Simulation summary

Sr7Sn10As12 (P2/m) was studied in r²SCAN+rVV10, where its heat of formation equals -0.75 eV/atom.
Al22GdO34 (P-1) was studied in DFT (r2SCAN), where its heat of formation equals -3.25 eV/atom.
Within DFT (r2SCAN), As2Ba4Se (Pnma) is found to have a heat of formation of -1.61 eV/atom.
MnFeAl2 (I4/mmm) was studied in DFT (r2SCAN), where its heat of formation equals -0.29 eV/atom.
Within SCAN, O6Ti3V (R3) is found to have a heat of formation of -3.13 eV/atom.
Be2ISb (Pna21) was studied in DFT (r2SCAN), where its heat of formation equals -0.03 eV/atom.
As5Ba2KMg2Mn3 (P4/nmm) was studied in r²SCAN+rVV10, where its heat of formation equals -0.97 eV/atom.
Within DFT (r2SCAN), O8W3Zn3 (R-3m) is found to have a heat of formation of -1.78 eV/atom.
Be3Cs11F13Ge4 (R3) was studied in DFT (r2SCAN), where its heat of formation equals -2.46 eV/atom.
Within hybrid DFT (HSE06), GeRu2Zr (Fm-3m) is found to have a heat of formation of -0.88 eV/atom.
Within DFT (r2SCAN), Lu7MgAl7SiO24 (P1) is found to have a heat of formation of -3.51 eV/atom.
Within r²SCAN+U, MnV2O7 (P21) is found to have a heat of formation of -2.11 eV/atom.
KN2O2ScZr2 (P63mc) was studied in DFT (r2SCAN), where its heat of formation equals -2.45 eV/atom.
Within r²SCAN+rVV10, NbSi4Ta (P6222) is found to have a heat of formation of -0.53 eV/atom.
Within DFT (r2SCAN), HfAs2O7 (P21) is found to have a heat of formation of -2.07 eV/atom.
Within r²SCAN+rVV10, AgBa2O3 (Immm) is found to have a heat of formation of -2.11 eV/atom.
Within DFT (r2SCAN), Ba2O6ThZr (P21/c) is found to have a heat of formation of -3.60 eV/atom.
Within hybrid DFT (HSE06), Cu2La2O10Ti3 (Cmce) is found to have a heat of formation of -2.89 eV/atom.
LiYF4 (I41/a) was studied in DFT (r2SCAN), where its heat of formation equals -4.06 eV/atom.
C9FSi9 (P-3m1) was studied in r²SCAN+rVV10, where its heat of formation equals -0.49 eV/atom.
Sn2GeO6 (P42/mnm) was studied in DFT (r2SCAN), where its heat of formation equals -1.82 eV/atom.
GaMoO3 (C2/m) was studied in r²SCAN+U, where its heat of formation equals -2.06 eV/atom.
O32Sn2TcWZr12 (Fmm2) was studied in DFT (r2SCAN), where its heat of formation equals -3.18 eV/atom.
Ag15AlCd8Ge7MgSe32 (P1) was studied in HSEsol, where its heat of formation equals -0.43 eV/atom.